Computed values

crystal & symmetry & case & method & plasma energy of the free electrons [eV] \\
\hline
Sr2Mg2Zn & Immm & - & r²SCAN, from the optical spectrum & 3.89 \\
cubic YPd2Ga & Fm-3m & - & r²SCAN, from the optical spectrum & 5.89 \\
Li2Hg2In & I4mm & wavelength: 250, thickness: 10 & PBE, from the optical spectrum & 7.18 \\
tetragonal ThAsN & P4/nmm & - & r²SCAN+rVV10, from the optical spectrum & 5.82 \\
orthorhombic lutetium tritelluride & Cmcm & - & r²SCAN+rVV10, from the optical spectrum & 6.09 \\
tetragonal Li2AuSn2 & I4_1/amd & - & r²SCAN, from the optical spectrum & 4.72 \\
rhombohedral Li2NiSi & R-3m & - & r²SCAN, from the optical spectrum & 5.27 \\
orthorhombic ZrCuSi & Pnma & - & r²SCAN, from the optical spectrum & 3.15 \\
tetragonal NiBe5B2 & I4/mcm & - & r²SCAN, from the optical spectrum & 5.16 \\
Sc3NiC4 & Immm & - & r²SCAN, from the optical spectrum & 2.65 \\
orthorhombic PtCu4Zn2 & Immm & - & r²SCAN, from the optical spectrum & 7.53 \\
hexagonal Ti2GaN & P6_3/mmc & - & r²SCAN+rVV10, from the optical spectrum & 3.79 \\
orthorhombic Au2Al & Pnma & - & r²SCAN, from the optical spectrum & 6.04 \\
hexagonal In3NbS2 & P-6m2 & - & r²SCAN+rVV10, from the optical spectrum & 5.78 \\
orthorhombic CaZnGa & Imm2 & wavelength: 633, thickness: 10 & PBEsol, from the optical spectrum & 3.98 \\
trigonal Ca2Tl8N & P-3m1 & wavelength: 633, thickness: 10 & r²SCAN+rVV10, from the optical spectrum & 4.56 \\
hexagonal SrPdP & P6_3/mmc & - & r²SCAN+rVV10, from the optical spectrum & 4.85 \\
orthorhombic BaZr2SbTe5 & Imm2 & - & r²SCAN+rVV10, from the optical spectrum & 3.81 \\
Y3Ni & Cmcm & - & r²SCAN, from the optical spectrum & 2.23 \\
tetragonal HfW2N & I4/mmm & wavelength: 633, thickness: 10 & r²SCAN, from the optical spectrum & 3.78 \\
orthorhombic CaAu2 & Imma & - & r²SCAN, from the optical spectrum & 5.34 \\
cubic ZrHg3 & Pm-3m & - & r²SCAN, from the optical spectrum & 4.77 \\
monoclinic Ga7Al & Pm & wavelength: 633, thickness: 10 & r²SCAN+rVV10, from the optical spectrum & 4.66 \\
Ti2TlC MAX phase & - & wavelength: 633, thickness: 10 & r²SCAN, from the optical spectrum & 3.58 \\
tetragonal KAcThTe4S2 & I4mm & - & r²SCAN+rVV10, from the optical spectrum & 5.42 \\
tetragonal CsCu4S3 & P4/mmm & - & r²SCAN+rVV10, from the optical spectrum & 2.05 \\
cubic Mg2PtCd & Fm-3m & - & r²SCAN, from the optical spectrum & 7.79 \\
monoclinic Hf2Sb3Te & Cm & - & r²SCAN+rVV10, from the optical spectrum & 3.04 \\
hexagonal YPtAl & P-62m & - & r²SCAN, from the optical spectrum & 3.69 \\
BaAl2 & Fd-3m & - & r²SCAN+rVV10, from the optical spectrum & 4.90 \\
orthorhombic Zr2Ni3Si4 & Cmce & - & r²SCAN, from the optical spectrum & 3.08 \\
trigonal NaCu4S4 & P-3m1 & wavelength: 633, thickness: 10 & r²SCAN+rVV10, from the optical spectrum & 2.89 \\